Simulation summary

compound & space group & functional & result & lab value \\
\hline
LiV4O5F7 & P1 & r2SCAN+U & crystal density 3.63 g/cm^3; E$_{hull}$ (compound itself excluded from the hull) 33 meV/atom & - \\
Y3As2Te & Immm & r2SCAN+rVV10 & crystal density 5.82 g/cm^3; E$_{hull}$ (compound itself excluded from the hull) 28 meV/atom; E$_{coh}$ 5.39 eV per atom; electronic density of states at the Fermi level N(E$_F$) 0.28 per eV per atom & - \\
BaPd$_2$InSn & #129 & r2SCAN & crystal density 7.87 g/cm^3; E$_{hull}$ (compound itself excluded from the hull) 5 meV/atom; E$_{coh}$ 3.89 eV per atom; electronic density of states at the Fermi level N(E$_F$) 0.64 per eV per atom & - \\
Ba$_3$GaO$_5$ & #62 & r2SCAN & crystal density 5.86 g/cm^3; E$_{hull}$ (compound itself excluded from the hull) 98 meV/atom; E$_{coh}$ 5.05 eV per atom; electronic density of states at the Fermi level N(E$_F$) 0.18 per eV per atom & - \\
Fe$_4$TbB & P6/mmm, No. 191 & r2SCAN & crystal density 8.29 g/cm^3; E$_{hull}$ (compound itself excluded from the hull) 20 meV/atom; electronic density of states at the Fermi level N(E$_F$) 0.40 per eV per atom & - \\
cubic perovskite BaRuO$_3$ & #221 & r2SCAN & crystal density 7.35 g/cm^3; E$_{hull}$ (compound itself excluded from the hull) 31 meV/atom; E$_{coh}$ 5.39 eV per atom; electronic density of states at the Fermi level N(E$_F$) 0.25 per eV per atom & - \\
CdGaAsS & #160 & r2SCAN+rVV10 & crystal density 5.08 g/cm^3; E$_{hull}$ (compound itself excluded from the hull) 11 meV/atom; E$_{coh}$ 3.23 eV per atom & - \\
YCu4P2 & P42/mnm & r2SCAN & crystal density 6.85 g/cm^3; E$_{hull}$ (compound itself excluded from the hull) -7 meV/atom; E$_{coh}$ 4.39 eV per atom; electronic density of states at the Fermi level N(E$_F$) 0.23 per eV per atom & - \\
Cr$_5$Ga & #65 & r2SCAN & crystal density 6.84 g/cm^3; E$_{hull}$ (compound itself excluded from the hull) 18 meV/atom; E$_{coh}$ 3.41 eV per atom; electronic density of states at the Fermi level N(E$_F$) 0.04 per eV per atom & - \\
AgZn(SeO4)2 & C2/m & r2SCAN & crystal density 4.79 g/cm^3; E$_{hull}$ (compound itself excluded from the hull) 17 meV/atom; E$_{coh}$ 3.43 eV per atom & - \\
Cu$_2$ZnSnTe$_3$Se & #8 & r2SCAN & crystal density 5.90 g/cm^3; E$_{hull}$ (compound itself excluded from the hull) 39 meV/atom; E$_{coh}$ 3.05 eV per atom & - \\
Hf$_3$CN$_2$ & #71 & r2SCAN & crystal density 13.38 g/cm^3; E$_{hull}$ (compound itself excluded from the hull) 2 meV/atom; E$_{coh}$ 7.73 eV per atom; electronic density of states at the Fermi level N(E$_F$) 0.25 per eV per atom & - \\
Pr$_{12}$Ni$_6$Ge & #204 & r2SCAN & crystal density 6.90 g/cm^3; E$_{hull}$ (compound itself excluded from the hull) 28 meV/atom; electronic density of states at the Fermi level N(E$_F$) 1.00 per eV per atom & - \\
CaPt2Zn4 & P42/mnm & r2SCAN & crystal density 9.69 g/cm^3; E$_{hull}$ (compound itself excluded from the hull) -9 meV/atom; E$_{coh}$ 3.41 eV per atom; electronic density of states at the Fermi level N(E$_F$) 0.29 per eV per atom & - \\
BiTaO$_4$ & #60 & r2SCAN+rVV10 & crystal density 8.93 g/cm^3; E$_{hull}$ (compound itself excluded from the hull) 36 meV/atom; E$_{coh}$ 6.15 eV per atom & BiTaO4 (phase not stated): density 9.149 g/cm³ (from XRD lattice parameters) \\
LuPdP & Pnma & r2SCAN+rVV10 & crystal density 10.30 g/cm^3; E$_{hull}$ (compound itself excluded from the hull) -15 meV/atom; E$_{coh}$ 5.56 eV per atom; electronic density of states at the Fermi level N(E$_F$) 0.03 per eV per atom & - \\